Calculated properties

formula	space group	case	functional	remark	result
Ba₄Ca₂LaAgHf₈O₂₄	Pm	temperature: 300	HSE06	-	lattice thermal cond. κ_latt ∥ c (T = 300 K, HSE06, Boltzmann eq.) 1.93 W/m-K
RbMnN₂	Fd3̄m	-	anisotropic Eliashberg theory in r2SCAN	-	r2SCAN superconducting critical temperature from the anisotropic Eliashberg equations with any spin–orbit coupling (SOC) correction applied 15.0 K
LiZn₃AlO₈H₈Br₄Cl₂	P1	-	r2SCAN+rVV10	-	net magnetic moment μ 0.0 μB per atom
KVW₂S₆	P6̄2m	temperature: 300	Boltzmann equation in PET-MAD, on a structure that the potential relaxed and DFT didn't	-	average phonon thermal conductivity at 300 K from Boltzmann transport with an ML potential 10.91 W/m-K; κ_L along the highest-κ_L direction (BTE, MLIP, 300 K) 15.80 W/m-K; smallest eigenvalue of κ_lat (ML potential, phonon BTE, T = 300 K) 1.13 W/m-K; κ_L anisotropy (max/min) at 300 K from the phonon BTE with an ML potential 13.92; MLIP-BTE average κ_lat at 300 K with no isotope scattering 11.12 W/m-K; mean relative phonon linewidth at 300 K (BTE, machine-learning potential) 0.70 %
Mo(PO4)N	P4/n	-	HSE06	-	computed electronic band gap 3.5 eV
La₂FeRhO₆	P2₁/c	-	r2SCAN+U	-	formation enthalpy -2.7 eV per atom
Co₄Al₂O₉	P3̄c1	(0001) slab, without spin polarization	r2SCAN	-	E_surf 2.2 J m⁻²
LiYAlB₆	Pmma	(013) slab	r2SCAN	-	E_surf 1.9 J m⁻²
NaMg2BiSe	P21/c	-	r2SCAN+rVV10	-	bulk elastic modulus 28 GPa
SrZrN₂	R3̄m	-	r2SCAN	-	net magnetic moment μ 0.0 μB per atom
BeSiF₆	R3̄	(101̄0) slab	r2SCAN	-	E_surf 0.3 J m⁻²
CaAl2S3	C2/m	-	r2SCAN with the gap of HSE06, with independent particles	-	extinction coefficient k of the film at 193 nm 1.40; film refractive index at 193 nm 2.56
RbBi(CO3)2	P21	-	HSE06	-	computed smallest direct gap 5.58 eV
Pr₂MgSn₄	Pnma	wavelength: 633, thickness: 10	PBEsol	-	⟨σ_abs⟩/V over the 400–700 nm band for a small sphere in H₂O 12.8 μm² per μm³; ⟨σ_abs⟩/V over the 700–1350 nm band for a small sphere in H₂O 4.1 μm² per μm³; mean interband contribution to Im ε between 800 and 2500 nm 48.2
Si₄BC₄P	R3m	(0001) slab	r2SCAN	may be polar	E_surf 2.6 J m⁻²
AsTeBr	R3m	-	HSE06+D3	-	net magnetic moment μ 0.0 μB per atom
ScIn₅Se₃S₆	P6₃cm	carriers: electrons	HSE06	-	smallest vertical energy difference, up to 5 eV, between the electron band and the next band near the conduction band edge in HSE06 0.00 eV; limited electron density-of-states effective mass (HSE06) 1.47 m₀
Ho₂O₂(SO₄)	C2/c	-	r2SCAN, harmonic	-	highest r2SCAN phonon frequency 1244 cm^-1; lowest phonon frequency at cell-doubling wave vectors from r2SCAN (negative values denote imaginary modes) 47 cm^-1; ratio of the frequencies just above and just below the lowest phonon gap in r2SCAN (1 for a gapless spectrum) 1.18
ScMnPd₂	P4/mmm	-	phonons alone in PBEsol, with the spins held in order, at 300 K	-	phonon-limited electrical resistivity at 300 K 14.03 μΩ-cm; electron mean free path due to electron-phonon scattering at 300 K 12.3 nm
V₂Be₃Si	R3̄m	-	r2SCAN	-	net magnetic moment μ 0.0 μB per atom
LiRhBi	P63/mmc	-	r2SCAN	-	net magnetic moment μ 0.0 μB per atom
NaAl₄W₃Re₄O₂₇	P2₁	-	r2SCAN	-	formation enthalpy -2.3 eV per atom
Li₃YP₂	P3̄m1	-	r2SCAN+rVV10	-	density ρ 2.97 g/cm3; decomposition energy ΔE_d (compound minus competing phases) -7 meV atom⁻¹; E_coh 3.88 eV per atom
Li₃BeGeP₃	Cm	-	r2SCAN	-	G 32 GPa; Young's modulus (Y) 79 GPa